compound & symmetry & case & theory & remark & result \\
\hline
Ca2AgZn & Amm2 & (010) surface, 6.1 Å film & PET-MAD-S 1.6 (machine-learned potential) & - & surface energy 0.75 J/m2 \\
CdAlInTe4 & I-4 & - & PBEsol+D3(BJ) & doubtful & mean electron effective mass 0.39 m_e \\
Si7C & P-43m & - & DFT-PBEsol & - & density of states within about 0.4 eV of the Fermi level 0.102 states/eV per atom \\
CdCuGeO$_{4}$ & No. 26 & - & DFT-PBEsol & - & formation energy -1.19 eV/atom \\
B-Ta$_{2}$O$_{5}$(0 0 1) surface & - & 13.4 Å thick film & DFT-r2SCAN & - & surface energy 1.78 J/m2 \\
GeSi$_{4}$C & No. 156 & - & PET-MAD-S 1.6 (machine-learned potential) & - & lowest optical phonon at the zone centre (negative if imaginary) 102.3 cm⁻¹ \\
In$_{6}$As$_{3}$Sb$_{2}$P & No. 157 & - & PET-OMAD-S+D3(BJ) (machine-learned potential) & - & bulk modulus 55 GPa \\
Ga$_{2}$AlPAs$_{2}$(11$\bar{2}$0) surface & No. 156 & 5.9 Å thick film & PBE+D3(BJ) & - & ionization energy 5.24 eV \\
Sc$_{2}$InAlN$_{4}$(0 1 0) surface & No. 12 & 6.4 Å thick film & DFT-PBE & - & ionization energy 3.94 eV \\
Ta$_{2}$ZrN$_{3}$(10$\bar{1}$0) surface & No. 189 & 18.3 Å thick film & DFT-PBE & - & mean distance to the nearest neighbour 2.114 Å; distance between the film's outermost nuclei 17.61 Å; shortest distance between two atoms 1.933 Å \\
TlAs(1 1 0) surface & No. 216 & 13.5 Å thick film & DFT-PBE & - & electron affinity 4.60 eV \\
ZrFe$_{6}$SiGe$_{5}$ & No. 187 & - & MACE-MPA-0 (machine-learned potential) & - & volume 13.6 Å³/atom \\
CaCdSn$_{2}$O$_{6}$ & No. 146 & - & DFT-PBE & - & longitudinal speed of sound in a polycrystal 5.677 km/s; transverse speed of sound in a polycrystal 2.903 km/s; elastic Debye temperature 404.1 K \\
B20 MnSi & P213 & (001) surface, 6.8 Å film & DFT-PBE & - & surface energy 2.04 J/m2 \\
SiGe7 & P3m1 & neutral Ge-on-Si antisite, 72-atom cell, Si-rich & PET-OMat-S (machine-learned potential) & - & formation energy -0.09 eV \\
Cs$_{2}$PbSnBr$_{6}$ & No. 123 & - & DFT-PBEsol & - & formation energy -1.38 eV/atom \\